Compound  Space group  System  Method  Remark  Highest Γ-point phonon frequency [1/cm]
ScAlN2  R3m  +1% biaxial strain in the (0001) plane  DFT (PBEsol)  without LO-TO splitting  679